Relaxed structures from a DFT study of interstitial O near the interface of amorphous Al2O3 on amorphous InGaZnO4

They can include metastable forms and reference structures, such as a clean host or a free molecule. Learned potentials proposed many of the starting structures, and made any amorphous part.

A periodic cell (Al52Ga20In20O159Zn20), relaxed in r2SCAN:
271
Lattice="11 0 0 0 11 0 0 0 25.6374" pbc="T T T"
O 7.714 9.478 0.064
O 0.31 9.904 0.219
Ga 8.317 3.764 0.289
Zn 7.169 0.303 0.436
In 2.596 3.949 0.509
Zn 3.603 0.495 0.729
O 5.753 7.225 0.682
In 9.454 9.046 1.048
O 5.869 3.243 1.135
Ga 5.719 5.334 1.067
O 8.976 5.322 1.09
In 3.603 7.535 1.098
O 1.389 7.682 1.12
In 10.958 6.119 1.161
O 3.865 5.406 1.293
O 9.082 2.646 1.577
Zn 10.985 2.877 1.634
O 3.306 9.725 1.638
O 0.433 0.96 1.749
O 3.086 2.217 1.677
Zn 1.437 9.581 1.845
O 6.344 10.752 2.115
O 0.93 4.455 2.177
O 5.093 0.48 2.401
O 9.633 7.497 2.541
O 8.89 10.498 2.49
Ga 5.681 2.245 2.582
O 6.389 5.546 2.874
Zn 8.435 5.781 2.953
Ga 10.41 0.279 3.102
O 4.285 7.657 3.148
Ga 2.794 2.007 3.467
Zn 8.784 2.816 3.481
O 0.409 9.683 3.513
In 4.122 9.818 3.613
O 7.096 1.96 3.695
O 1.027 6.692 3.711
O 4.53 2.745 3.95
Zn 4.978 4.751 4.035
Ga 1.303 4.852 3.98
Ga 10.703 7.949 3.985
In 7.399 10.845 4.119
O 2.803 0.367 4.255
O 9.293 4.485 4.25
Zn 2.839 7.082 4.306
In 6.041 7.361 4.322
O 1.565 2.993 4.366
O 10.054 1.435 4.49
O 3.167 5.167 4.594
O 5.931 9.427 4.563
O 7.921 6.889 5.027
Zn 1.508 10.149 5.097
O 2.881 8.796 5.179
Ga 5.67 2.399 5.528
O 6.189 4.189 5.525
O 8.74 10.025 5.516
Zn 0.067 2.942 5.664
O 10.643 8.107 5.785
O 6.639 0.923 5.945
O 0.806 4.893 5.909
In 8.261 4.963 5.976
O 5.035 6.797 6.128
In 2.748 4.026 6.398
In 9.715 0.538 6.509
O 4.109 2.303 6.603
In 8.663 8.214 6.644
Zn 0.275 6.521 6.761
O 0.768 10.74 6.776
O 9.672 2.624 7.031
In 3.865 8.266 6.964
Zn 2.702 0.909 7.088
O 1.453 2.506 7.179
O 4.123 10.378 7.309
Zn 5.628 5.381 7.393
O 9.389 6.27 7.402
O 1.718 7.666 7.636
In 6.33 10.809 7.649
O 7.396 4.43 7.814
O 7 8.792 7.8
Ga 0.778 9.275 7.927
O 3.971 4.494 8.025
O 8.402 0.397 8.177
In 8.048 2.547 8.527
O 6.041 1.866 8.643
Ga 4.376 2.701 8.562
O 10.074 9.011 8.623
In 0.218 3.038 8.808
Zn 8.512 5.504 9.045
O 3.294 1.153 9.111
O 4.166 8.317 9.066
Ga 3.849 10.214 9.224
O 5.896 6.11 9.274
O 1.924 9.752 9.363
O 10.914 1.107 9.545
Zn 2.229 7.593 9.601
O 9.416 3.8 9.652
In 6.283 8.145 9.669
O 5.673 10.383 9.807
O 1.675 3.888 10.007
In 9.321 10.935 10.035
Zn 1.617 0.514 10.112
Ga 9.96 7.889 10.15
O 8.291 7.059 10.234
Ga 4.675 5.276 10.348
O 4.518 3.41 10.382
O 0.463 6.912 10.388
Zn 6.079 1.255 10.551
O 8.028 1.52 10.597
O 3.184 6.397 10.773
Ga 2.862 2.999 11.195
O 9.742 9.36 11.309
In 1.193 5.318 11.603
O 2.17 1.388 11.694
In 9.18 2.848 11.731
O 3.389 9.356 11.812
O 5.427 5.92 12.019
Zn 7.516 6.278 11.979
Ga 4.221 7.503 11.971
O 5.898 8.476 11.959
O 5.203 1.216 12.237
O 10.953 3.668 12.262
O 8.117 4.537 12.394
Zn 5.002 10.32 12.388
O 2.832 4.228 12.537
O 10.109 1.049 12.739
Ga 0.928 1.26 13.029
Ga 9.801 8.94 13.114
O 8.309 7.747 13.22
Ga 2.293 9.12 13.31
Zn 4.348 4.885 13.434
O 0.552 8.278 13.408
O 3.259 7.358 13.504
O 0.59 5.613 13.643
Ga 5.932 2.031 13.676
O 7.787 2.18 13.75
Ga 6.7 8.439 13.766
O 1.536 10.751 13.897
O 5.874 3.835 14.014
Al 0.067 3.993 14.054
Al 7.752 4.059 14.053
O 6.263 10.195 14.056
O 0.989 2.505 14.332
Al 0.661 6.989 14.645
O 9.501 9.937 14.607
In 9.318 1.07 14.775
O 9.442 3.799 14.836
O 7.477 5.584 15.029
O 3.138 9.248 15.091
O 5.747 7.613 15.216
O 4.139 5.705 15.335
Al 3.661 7.521 15.318
O 5.327 1.452 15.368
O 10.225 7.247 15.615
Al 1.966 10.451 15.633
O 1.99 6.789 15.741
Al 6.198 10.935 15.662
O 3.086 3.41 15.82
Al 5.839 5.698 15.82
Al 8.659 6.498 16.037
Al 1.421 2.526 16.075
O 0.68 4.271 16.079
Al 2.467 5.059 16.075
Al 9.849 8.985 16.082
O 7.839 0.317 16.214
O 2.267 1.006 16.304
Al 4.611 2.767 16.401
O 8.199 8.25 16.353
O 0.495 9.676 16.364
O 10.546 1.875 16.467
Al 9.832 3.576 16.658
O 5.758 4.108 16.768
O 5.548 9.758 16.788
Al 6.527 8.225 16.927
O 8.086 2.813 17.233
O 8.94 5.151 17.184
O 3.978 7.676 17.285
O 6.659 6.397 17.361
Al 7.293 4.329 17.616
O 2.753 10.178 17.702
Al 7.914 1.157 17.768
O 2.543 5.22 17.847
Al 4.211 9.32 17.847
O 4.312 1.945 17.921
Al 2.653 1.065 18.14
O 1.555 2.59 18.056
Al 1.011 9.6 18.074
Al 2.749 6.887 18.323
O 10.333 3.521 18.49
O 10.197 9.108 18.533
O 6.5 0.541 18.639
Al 10.901 1.799 18.639
Al 1.169 4.318 18.622
O 1.391 7.963 18.552
O 6.76 8.51 18.708
O 0.885 0.217 18.829
O 9.337 0.824 18.753
O 0.133 5.763 18.861
Al 7.22 6.797 19.14
Al 9.476 5.06 19.195
O 7.485 4.753 19.324
O 8.959 6.847 19.32
Al 10.713 7.45 19.257
Al 5.136 1.527 19.463
O 4.571 9.358 19.631
Al 9.499 10.311 19.65
Al 6.4 9.98 19.786
O 3.35 0.909 19.887
O 3.472 6.758 19.937
O 1.89 4.261 20.331
O 5.963 6.4 20.341
O 0.464 1.926 20.449
O 6.007 2.814 20.442
O 8.012 10.186 20.506
Al 0.999 0.212 20.719
Al 4.861 7.777 20.738
Al 6.171 4.633 20.774
O 2.092 9.769 20.846
O 5.583 0.366 20.871
O 9.803 4.721 20.922
Al 3.778 10.494 20.942
Al 2.966 5.489 21.046
O 0.135 7.488 20.983
O 10.469 10.38 21.078
Al 1.322 3.014 21.465
O 6.22 8.787 21.456
O 4.392 4.587 21.622
Al 6.617 1.671 21.812
Al 0.081 5.798 21.797
Al 1.69 8.182 21.764
O 3.636 8.242 22.013
Al 7.611 9.623 22.133
O 8.293 2.361 22.22
O 1.846 6.29 22.151
O 7.207 4.868 22.284
Al 8.899 4.233 22.371
O 1.029 0.469 22.543
O 2.71 2.464 22.494
O 0.465 3.99 22.628
O 3.886 10.941 22.755
Al 4.154 3.389 22.907
Al 10.633 10.24 22.867
O 6.994 0.108 22.997
O 9.088 9.081 22.968
O 5.629 2.429 23.109
O 9.795 5.954 23.06
Al 2.496 0.866 23.322
O 0.791 8.854 23.267
O 5.035 6.428 23.622
Al 4.164 7.904 23.642
Al 6.596 5.763 23.695
Al 5.362 10.825 23.739
Al 8.78 1.769 23.826
Al 9.293 7.471 23.75
O 10.025 0.541 24.178
O 9.352 3.565 24.183
O 7.594 7.164 24.17
Al 0.141 3.929 24.323
O 5.379 9.123 24.254
O 4.066 3.479 24.677
O 2.852 8.047 24.774
O 2.204 0.546 24.992
Al 5.717 2.65 24.993
Al 1.068 8.375 25.002
O 7.544 1.991 25.108
O 6.721 4.624 25.086
O 5.238 0.822 25.215
O 1.024 5.141 25.213
O 10.294 7.643 25.211
Al 6.601 8.237 25.192
O 0.599 2.566 25.34
Al 0.486 0.735 25.512

A periodic cell (Al52Ga20In20O159Zn20), relaxed in r2SCAN:
271
Lattice="11 0 0 0 11 0 0 0 25.6374" pbc="T T T"
O 7.713 9.478 0.065
O 0.31 9.905 0.22
Ga 8.316 3.764 0.289
Zn 7.169 0.304 0.436
In 2.596 3.949 0.509
Zn 3.603 0.495 0.729
O 5.753 7.226 0.682
In 9.453 9.046 1.049
O 5.87 3.243 1.134
Ga 5.719 5.334 1.067
O 8.977 5.322 1.089
In 3.603 7.535 1.098
O 1.389 7.682 1.12
In 10.958 6.119 1.161
O 3.865 5.406 1.293
O 9.08 2.646 1.578
Zn 10.984 2.878 1.634
O 3.306 9.725 1.638
O 0.432 0.961 1.749
O 3.086 2.217 1.677
Zn 1.437 9.581 1.845
O 6.344 10.754 2.116
O 0.929 4.455 2.177
O 5.093 0.481 2.402
O 9.632 7.497 2.541
O 8.889 10.499 2.49
Ga 5.68 2.246 2.582
O 6.389 5.547 2.874
Zn 8.434 5.781 2.952
Ga 10.41 0.279 3.102
O 4.285 7.658 3.148
Ga 2.793 2.008 3.467
Zn 8.783 2.816 3.482
O 0.409 9.683 3.513
In 4.122 9.818 3.613
O 7.093 1.961 3.697
O 1.027 6.692 3.711
O 4.53 2.747 3.95
Zn 4.977 4.752 4.035
Ga 1.303 4.852 3.98
Ga 10.703 7.949 3.985
In 7.399 10.845 4.12
O 2.803 0.368 4.256
O 9.292 4.486 4.25
Zn 2.84 7.083 4.306
In 6.041 7.362 4.323
O 1.564 2.993 4.365
O 10.053 1.435 4.49
O 3.167 5.167 4.594
O 5.93 9.428 4.564
O 7.921 6.891 5.028
Zn 1.507 10.15 5.097
O 2.881 8.797 5.179
Ga 5.672 2.4 5.526
O 6.189 4.191 5.525
O 8.74 10.025 5.516
Zn 0.068 2.941 5.665
O 10.643 8.107 5.785
O 6.641 0.925 5.947
O 0.806 4.893 5.909
In 8.261 4.964 5.976
O 5.035 6.797 6.128
In 2.748 4.026 6.397
In 9.715 0.538 6.51
O 4.11 2.304 6.602
In 8.664 8.214 6.645
Zn 0.276 6.521 6.761
O 0.768 10.74 6.777
O 9.674 2.624 7.032
In 3.865 8.266 6.964
Zn 2.704 0.909 7.087
O 1.454 2.506 7.179
O 4.124 10.378 7.309
Zn 5.628 5.382 7.393
O 9.39 6.27 7.402
O 1.719 7.666 7.636
In 6.331 10.809 7.65
O 7.396 4.43 7.814
O 7 8.792 7.801
Ga 0.778 9.275 7.927
O 3.972 4.495 8.025
O 8.403 0.396 8.178
In 8.048 2.547 8.527
O 6.041 1.866 8.643
Ga 4.376 2.701 8.561
O 10.075 9.01 8.622
In 0.219 3.038 8.807
Zn 8.513 5.504 9.045
O 3.295 1.154 9.111
O 4.167 8.317 9.066
Ga 3.85 10.215 9.224
O 5.896 6.11 9.274
O 1.925 9.752 9.363
O 10.914 1.107 9.546
Zn 2.229 7.593 9.601
O 9.417 3.8 9.652
In 6.283 8.145 9.669
O 5.673 10.383 9.807
O 1.675 3.888 10.007
In 9.322 10.936 10.037
Zn 1.617 0.515 10.112
Ga 9.961 7.889 10.15
O 8.291 7.059 10.234
Ga 4.675 5.275 10.348
O 4.518 3.41 10.382
O 0.464 6.913 10.388
Zn 6.078 1.256 10.551
O 8.028 1.521 10.598
O 3.184 6.397 10.773
Ga 2.863 2.999 11.195
O 9.743 9.36 11.309
In 1.193 5.318 11.603
O 2.171 1.388 11.694
In 9.18 2.848 11.731
O 3.388 9.356 11.812
O 5.427 5.92 12.019
Zn 7.516 6.279 11.979
Ga 4.221 7.503 11.971
O 5.898 8.476 11.959
O 5.202 1.216 12.238
O 10.953 3.668 12.262
O 8.116 4.538 12.394
Zn 5.002 10.32 12.388
O 2.832 4.228 12.537
O 10.109 1.048 12.738
Ga 0.928 1.26 13.029
Ga 9.801 8.94 13.114
O 8.309 7.747 13.22
Ga 2.293 9.12 13.31
Zn 4.348 4.885 13.434
O 0.552 8.278 13.408
O 3.259 7.358 13.504
O 0.589 5.613 13.643
Ga 5.932 2.032 13.677
O 7.787 2.18 13.749
Ga 6.7 8.439 13.766
O 1.536 10.751 13.897
O 5.874 3.836 14.014
Al 0.067 3.993 14.054
Al 7.752 4.059 14.053
O 6.263 10.195 14.055
O 0.989 2.505 14.332
Al 0.661 6.989 14.645
O 9.501 9.938 14.606
In 9.318 1.07 14.775
O 9.442 3.798 14.835
O 7.477 5.584 15.029
O 3.137 9.248 15.091
O 5.747 7.613 15.216
O 4.139 5.705 15.335
Al 3.66 7.521 15.318
O 5.327 1.452 15.368
O 10.224 7.247 15.615
Al 1.966 10.45 15.633
O 1.99 6.788 15.741
Al 6.198 10.934 15.662
O 3.086 3.41 15.82
Al 5.839 5.698 15.82
Al 8.658 6.498 16.037
Al 1.421 2.526 16.075
O 0.68 4.271 16.078
Al 2.467 5.059 16.074
Al 9.849 8.985 16.082
O 7.839 0.317 16.214
O 2.266 1.006 16.303
Al 4.61 2.767 16.401
O 8.198 8.25 16.353
O 0.495 9.676 16.364
O 10.546 1.875 16.467
Al 9.832 3.576 16.658
O 5.758 4.108 16.768
O 5.547 9.758 16.788
Al 6.527 8.225 16.927
O 8.086 2.813 17.233
O 8.94 5.151 17.184
O 3.978 7.676 17.285
O 6.66 6.397 17.361
Al 7.293 4.328 17.616
O 2.753 10.177 17.702
Al 7.913 1.157 17.768
O 2.543 5.22 17.847
Al 4.21 9.32 17.846
O 4.312 1.946 17.921
Al 2.653 1.065 18.14
O 1.555 2.59 18.055
Al 1.01 9.599 18.074
Al 2.748 6.887 18.323
O 10.333 3.521 18.49
O 10.197 9.108 18.533
O 6.499 0.541 18.639
Al 10.9 1.799 18.638
Al 1.169 4.318 18.622
O 1.391 7.963 18.552
O 6.76 8.51 18.707
O 0.885 0.217 18.829
O 9.337 0.824 18.753
O 0.133 5.762 18.861
Al 7.219 6.797 19.14
Al 9.476 5.06 19.195
O 7.485 4.752 19.324
O 8.959 6.847 19.32
Al 10.712 7.45 19.257
Al 5.135 1.527 19.463
O 4.57 9.358 19.631
Al 9.499 10.311 19.65
Al 6.4 9.98 19.786
O 3.35 0.908 19.887
O 3.471 6.759 19.937
O 1.89 4.261 20.331
O 5.963 6.4 20.341
O 0.464 1.926 20.449
O 6.007 2.814 20.442
O 8.011 10.186 20.506
Al 0.999 0.212 20.719
Al 4.861 7.777 20.737
Al 6.171 4.633 20.774
O 2.092 9.769 20.846
O 5.583 0.366 20.871
O 9.803 4.721 20.922
Al 3.778 10.493 20.942
Al 2.966 5.489 21.046
O 0.135 7.488 20.983
O 10.469 10.38 21.078
Al 1.322 3.014 21.465
O 6.22 8.787 21.455
O 4.392 4.587 21.622
Al 6.617 1.671 21.812
Al 0.081 5.798 21.797
Al 1.69 8.182 21.764
O 3.636 8.242 22.013
Al 7.61 9.623 22.132
O 8.293 2.361 22.22
O 1.846 6.29 22.151
O 7.207 4.868 22.284
Al 8.899 4.233 22.371
O 1.029 0.47 22.543
O 2.709 2.464 22.494
O 0.465 3.99 22.628
O 3.886 10.941 22.756
Al 4.153 3.389 22.907
Al 10.632 10.241 22.867
O 6.993 0.108 22.997
O 9.087 9.081 22.968
O 5.629 2.429 23.109
O 9.795 5.954 23.06
Al 2.496 0.866 23.322
O 0.79 8.854 23.267
O 5.035 6.428 23.622
Al 4.164 7.904 23.642
Al 6.596 5.764 23.695
Al 9.292 7.471 23.75
Al 5.361 10.825 23.739
Al 8.779 1.769 23.826
O 10.024 0.541 24.178
O 9.351 3.565 24.183
O 7.594 7.164 24.17
Al 0.141 3.929 24.323
O 5.378 9.123 24.254
O 4.066 3.48 24.677
O 2.852 8.048 24.774
O 2.203 0.546 24.992
Al 5.717 2.65 24.993
Al 1.068 8.375 25.002
O 7.544 1.991 25.107
O 6.721 4.625 25.086
O 5.238 0.822 25.216
O 1.024 5.141 25.212
O 10.293 7.644 25.212
Al 6.6 8.237 25.192
O 0.598 2.566 25.341
Al 0.486 0.735 25.512

A periodic cell (Al52Ga20In20O159Zn20), relaxed in r2SCAN:
271
Lattice="11 0 0 0 11 0 0 0 25.6374" pbc="T T T"
O 7.643 9.511 0.173
O 0.282 9.931 0.249
Zn 7.108 0.325 0.321
Ga 8.288 3.788 0.295
In 2.587 3.945 0.529
Zn 3.629 0.496 0.674
O 5.723 7.238 0.676
O 5.873 3.285 1.125
Ga 5.698 5.348 1.074
O 9.002 5.322 1.083
In 3.596 7.567 1.129
O 1.396 7.732 1.135
In 9.428 9.072 1.116
In 10.982 6.138 1.168
O 3.844 5.424 1.303
O 3.095 2.167 1.637
O 9.004 2.647 1.599
Zn 10.915 2.877 1.644
O 3.366 9.804 1.695
O 5.757 0.494 1.762
O 0.368 0.963 1.775
Zn 1.485 9.661 1.843
O 0.926 4.421 2.157
Ga 5.881 2.2 2.535
O 9.668 7.478 2.551
O 8.837 10.477 2.61
O 5.946 10.52 2.815
O 6.413 5.534 2.871
Zn 8.466 5.742 2.955
Ga 10.391 0.255 3.164
O 4.336 7.641 3.173
Ga 2.867 1.941 3.433
Zn 8.836 2.747 3.544
O 0.431 9.666 3.506
O 1.099 6.643 3.674
In 4.197 9.738 3.727
O 7.151 1.897 3.799
O 4.638 2.59 3.865
Zn 5.031 4.647 4.003
Ga 1.343 4.792 3.951
Ga 10.781 7.9 3.973
O 9.327 4.452 4.238
O 2.881 0.318 4.271
O 1.637 2.929 4.333
Zn 2.903 7.012 4.337
In 6.083 7.28 4.388
In 7.435 10.75 4.359
O 3.224 5.083 4.538
O 10.092 1.396 4.572
O 5.95 9.28 4.923
O 7.98 6.845 5.065
Zn 1.54 10.103 5.077
O 2.899 8.731 5.218
Ga 5.752 2.327 5.5
O 6.234 4.126 5.5
Zn 0.124 2.84 5.646
O 8.85 10.013 5.695
O 10.72 8.035 5.768
O 0.847 4.824 5.864
In 8.311 4.916 5.977
O 6.743 0.912 6.078
O 5.023 6.675 6.143
In 2.794 3.962 6.345
O 4.155 2.249 6.547
Zn 0.345 6.452 6.747
In 8.755 8.155 6.712
In 9.817 0.48 6.763
O 0.873 10.685 6.789
In 3.995 8.248 6.961
Zn 2.759 0.848 7.051
O 9.714 2.595 7.081
O 1.494 2.461 7.162
O 4.197 10.341 7.348
Zn 5.649 5.308 7.413
O 9.462 6.179 7.399
O 1.809 7.573 7.624
O 7.418 4.402 7.811
In 6.406 10.762 7.756
O 7.042 8.736 7.851
Ga 0.858 9.173 7.885
O 3.974 4.432 8.007
O 8.441 0.365 8.398
In 8.047 2.526 8.543
Ga 4.371 2.656 8.527
O 10.145 8.852 8.49
O 6.037 1.849 8.651
In 0.24 3.043 8.771
Zn 8.533 5.496 9.036
O 3.306 1.126 9.086
O 4.219 8.269 9.085
Ga 3.869 10.163 9.249
O 5.924 6.049 9.302
O 10.919 1.063 9.408
O 1.956 9.699 9.351
Zn 2.26 7.523 9.577
O 9.446 3.812 9.653
In 6.315 8.095 9.693
O 5.658 10.38 9.902
Zn 1.619 0.498 10.012
O 1.659 3.896 10.011
Ga 9.982 7.905 10.093
O 8.317 7.047 10.234
In 9.357 0.172 10.409
O 4.512 3.372 10.385
Ga 4.692 5.236 10.37
O 0.476 6.919 10.408
Zn 5.995 1.342 10.563
O 7.928 1.696 10.669
O 3.191 6.351 10.784
Ga 2.845 2.992 11.18
O 9.737 9.344 11.284
O 2.133 1.374 11.624
In 1.192 5.321 11.612
In 9.152 3.015 11.704
O 3.408 9.332 11.792
O 5.413 5.894 12.043
Zn 7.499 6.342 11.985
Ga 4.217 7.478 11.975
O 5.915 8.43 11.982
O 5.169 1.21 12.268
O 10.968 3.649 12.295
Zn 5.048 10.301 12.301
O 8.108 4.625 12.45
O 10.068 0.997 12.485
O 2.802 4.182 12.563
Ga 0.873 1.252 12.931
Ga 9.803 8.931 13.091
O 8.309 7.766 13.249
Ga 2.29 9.125 13.275
Zn 4.333 4.85 13.439
O 0.546 8.284 13.401
O 3.234 7.362 13.498
O 0.551 5.622 13.636
Ga 5.945 2.012 13.681
O 7.809 2.195 13.749
Ga 6.694 8.453 13.793
O 1.5 10.758 13.833
O 5.869 3.815 14.021
Al 0.045 4 14.09
Al 7.723 4.084 14.08
O 6.275 10.213 14.053
O 0.788 2.383 14.343
Al 0.64 7 14.636
O 9.511 9.988 14.561
In 9.327 1.103 14.761
O 9.404 3.823 14.858
O 7.439 5.609 15.045
O 3.094 9.263 15.074
O 5.717 7.632 15.225
O 4.114 5.713 15.325
Al 3.627 7.536 15.309
O 5.333 1.463 15.378
O 10.201 7.28 15.602
Al 1.916 10.472 15.575
O 1.964 6.792 15.734
Al 6.199 10.945 15.663
O 3.053 3.401 15.768
Al 5.806 5.737 15.835
O 0.67 4.267 15.996
Al 8.638 6.526 16.029
Al 1.377 2.52 16.06
Al 2.448 5.059 16.051
Al 9.821 9.023 16.051
O 7.843 0.335 16.212
O 2.228 1.008 16.282
O 8.17 8.285 16.326
O 0.462 9.712 16.346
Al 4.59 2.787 16.38
O 10.497 1.893 16.509
Al 9.772 3.59 16.674
O 5.721 4.141 16.774
O 5.524 9.776 16.783
Al 6.506 8.251 16.932
O 8.046 2.848 17.241
O 8.916 5.183 17.185
O 3.947 7.694 17.271
O 6.636 6.428 17.371
Al 7.256 4.37 17.624
O 2.731 10.204 17.712
Al 7.89 1.183 17.765
O 2.51 5.227 17.825
Al 4.182 9.34 17.837
O 4.278 1.972 17.9
O 1.528 2.615 18.03
Al 2.626 1.083 18.123
Al 0.987 9.63 18.058
Al 2.713 6.901 18.302
O 10.313 3.557 18.486
O 1.363 7.987 18.523
O 10.178 9.141 18.529
O 6.469 0.568 18.622
Al 10.869 1.823 18.623
Al 1.149 4.335 18.637
O 6.743 8.544 18.705
O 0.853 0.246 18.817
O 9.302 0.858 18.766
O 0.12 5.79 18.858
Al 7.203 6.833 19.147
Al 9.457 5.098 19.195
Al 10.697 7.484 19.249
O 7.468 4.798 19.328
O 8.944 6.884 19.314
Al 5.108 1.564 19.445
O 4.546 9.386 19.624
Al 9.475 10.338 19.646
Al 6.372 10.015 19.781
O 3.322 0.945 19.868
O 3.438 6.787 19.919
O 1.871 4.281 20.332
O 5.937 6.44 20.338
O 0.442 1.96 20.434
O 5.988 2.858 20.409
O 7.986 10.204 20.495
Al 0.965 0.243 20.709
Al 4.829 7.809 20.737
Al 6.146 4.674 20.775
O 2.058 9.796 20.829
O 5.56 0.411 20.857
O 9.788 4.763 20.922
Al 3.737 10.528 20.91
Al 2.937 5.525 21.037
O 0.116 7.524 20.977
O 10.438 10.411 21.078
Al 1.294 3.037 21.47
O 6.184 8.828 21.458
O 4.366 4.63 21.606
Al 6.601 1.727 21.789
Al 0.057 5.837 21.801
Al 1.664 8.216 21.766
O 3.601 8.258 22.013
O 1.818 6.317 22.149
Al 7.591 9.652 22.124
O 8.283 2.402 22.203
O 7.197 4.92 22.275
Al 8.884 4.273 22.372
O 1 0.509 22.529
O 2.688 2.495 22.497
O 0.436 4.014 22.634
O 3.838 10.954 22.71
Al 4.125 3.441 22.897
Al 10.609 10.276 22.869
O 6.972 0.144 22.973
O 9.06 9.117 22.982
O 5.627 2.527 23.063
O 9.776 5.998 23.064
Al 2.469 0.89 23.316
O 0.767 8.889 23.276
O 5.026 6.471 23.607
Al 4.14 7.935 23.645
Al 6.587 5.808 23.692
Al 5.324 10.843 23.662
Al 8.771 1.813 23.811
Al 9.281 7.511 23.772
O 9.998 0.569 24.177
O 9.336 3.597 24.182
O 7.58 7.21 24.189
O 5.364 9.162 24.247
Al 0.128 3.95 24.334
O 4.049 3.543 24.664
O 2.842 8.098 24.791
Al 5.699 2.715 24.95
O 2.165 0.547 24.981
Al 1.051 8.42 25.021
O 5.156 0.906 25.062
O 7.516 2.027 25.073
O 6.71 4.659 25.07
O 1.024 5.159 25.213
O 10.273 7.684 25.239
Al 6.568 8.268 25.205
O 0.565 2.581 25.357
Al 0.458 0.753 25.53
